Calculated properties

Compound & Space group & Functional & Volume [Å3/atom] \\
\hline
Br$_{6}$K$_{2}$LuRb & Pc & r2SCAN+rVV10 & 34.9 \\
Ge$_{6}$Lu$_{2}$Ni & Amm2 & DFT (r2SCAN) & 18.3 \\